Calculated properties

BaSrNH (Cm) was studied in HSE06, where its calculated band gap equals 2.7 eV. The (101) surface of CaY4Pt5 (P4/mmm) (6.8 Å film) was studied in PBEsol, where its surface energy equals 1.6 J/m². A (311)-oriented film of IrSn2 (thickness ~8 Å, Ga replacing the outermost Sn atoms) was studied in HISS, where its density of states within about 0.2 eV of the Fermi level equals 0.420 states/eV per atom. Within LDA, CaAu2Ge2 (Fmmm) is found to have a density of states within about 0.4 eV of the Fermi level of 0.307 states/eV per atom. Substitutional Bi on the Si site (BiSi) (site 1 of 4) in TiSi2C3 (Cm) (sublattice concentration 1/16) was studied in r2SCAN, where its substitution energy equals 4.7 eV. Within HSE06, SrGeH6 (R-3m) is found to have a volume of 10 Å³ per atom. Within PBEsol+DMFT, MnZn2N3(100) surface (Cmc2_1) (t_film = 9.4 Å) (remark: not the ground state) is found to have a largest lasting moment of a d shell in the paramagnet of 1.743 μB and a largest instantaneous moment of a d shell of 2.345 μB. BaO4(100) surface (C2/c) (t_film = 4.9 Å) was studied in HSE06, where its calculated smallest direct gap equals 1.008 eV. Within r2SCAN, W2TiVO8(010) surface (Imm2) (t_film = 10.1 Å) is found to have a density of states within about 0.2 eV of the Fermi level of 0.361 states/eV per atom, a spin polarisation near the Fermi level of 31.63 % and a largest spin moment on one atom of 1.698 μB. Within r2SCAN, a neutral Pd-site vacancy (VPd) in Zr4PdAu (P4/mmm) (supercell size: 24 atoms, reference: pure elements) is found to have a formation energy of 2.3 eV. Within r2SCAN, In3GaAl2As2P4 (Cm) is found to have a volume of 24 Å³ per atom. Within HSE06, substitutional P on the Se site (PSe) (6-fold site) in SrYAuSe3 (Cmcm) (sublattice concentration 1/18) (remark: doubtful: a missing or small moment may come from starting with too little spin, or none) is found to have a calculated widest gap near the Fermi level of 1.586 eV, a calculated gap between filled and empty levels of 0.000 eV, a net spin moment of the cell of 0.000 μB and a largest spin moment on one atom of 0.000 μB. Within PBEsol, Hg2SiGeO6 (R-3) is found to have a Poisson's ratio (Hill average) of 0.293, a longitudinal speed of sound in a polycrystal of 5.955 km/s, a transverse speed of sound in a polycrystal of 3.223 km/s and an elastic Debye temperature of 494.4 K. A (010)-oriented film of PbS2 (film thickness ~10 Å) was studied in HSE06, where its electron affinity equals 3.2 eV. Within HSE06, Bi substituting for P in Zr5Sn3P (P63/mcm) (1 in 4) is found to have a substitution energy of 3.5 eV. Within r2SCAN+rVV10, substitutional Si on the As site (SiAs) (site 5 of 5) in In8PAs7 (Pmm2) (sublattice concentration 1/14) is found to have a substitution energy of 1.8 eV. BaSr3S4 (P6_3/mmc) was studied in PBEsol, where its energy of mixing from BaS and SrS in the P63/mmc structure equals 20.01 meV/atom. The (11-20) surface of Pt2NiAg (R-3m) (4.1 Å film) was studied in PBEsol, where its net magnetic moment equals 0.5 μB per atom. Within rev-vdW-DF2, Sn3Ge5Te8 (Cm) is found to have a volume of 30 Å³ per atom. Within MS1, the (110) surface of MgRuIrGe (F-43m) (8.5 Å film) is found to have a density of states within about 0.2 eV of the Fermi level of 0.656 states/eV per atom. Substitutional Sb on the Sn site (SbSn) (site 1 of 2) in Mg3Sn2ZnO6 (Pm) (sublattice concentration 1/4) was studied in r2SCAN (remark: doubtful: it includes the strain energy of another functional's geometry), where its substitution energy equals 1.6 eV. A neutral Sc-site vacancy (VSc) (12-fold site) in Sc3Si (Pnma) (supercell of 32 atoms, under scandium-rich conditions) was studied in HSE06 (remark: doubtful: it includes the strain energy of another functional's geometry), where its formation energy equals 2.9 eV. Within HSE06+D3(BJ), a 2D slab of MgSn7O8 (Amm2) (2-layer stack) (remark: doubtful) is found to have an ionization potential of 4.8 eV. Nb2AlC MAX phase (P6_3/mmc) was studied in PBEsol+DMFT, where its largest lasting moment of a d shell in the paramagnet equals 0.066 μB and its largest instantaneous moment of a d shell equals 1.695 μB. Within PBEsol, substitutional Sn on the Zr site (SnZr) (next to 2 C and 4 N) in HfZrCN (P4mm) (sublattice concentration 1/12) is found to have a density of states within about 0.4 eV of the Fermi level of 0.236 states/eV per atom. Within PBEsol, substitutional Al on the Zn site (AlZn) in Cu4Zn3 (R-3) (sublattice concentration 1/12) is found to have a substitution energy of -0.4 eV. S substituting for C in VMoC (Pca21) (1 in 8) was studied in r2SCAN, where its substitution energy equals 1.3 eV. Mn3V3Si2 (Pn-3m) was studied in PBEsol+DMFT, where its largest lasting moment of a d shell in the paramagnet equals 1.238 μB, its largest instantaneous moment of a d shell equals 2.217 μB and its mass enhancement of the quasiparticles equals 2.208. Within optB88-vdW, a neutral Se-site vacancy (VSe) (site 2 of 6) in WMo3S2Se6 (Pm) (supercell size: 24 atoms, reference: pure elements) (remark: doubtful: it includes the strain energy of another functional's geometry) is found to have a formation energy of 2.6 eV. YHf2Zr3N6(100) surface (C2/m) (t_film = 13.7 Å) was studied in HISS, where its work function equals 2.0 eV. Co2PdNi5(11-20) surface (R3m) (t_film = 3.8 Å) was studied in r2SCAN, where its work function equals 4.4 eV. Y substituting for Ba in Ba2CuO3 (Immm) (1 in 10) was studied in PBEsol (remark: doubtful: the average over energy may be far from the value at the Fermi level itself, and can even change the other way), where its density of states within about 0.4 eV of the Fermi level equals 0.179 states/eV per atom.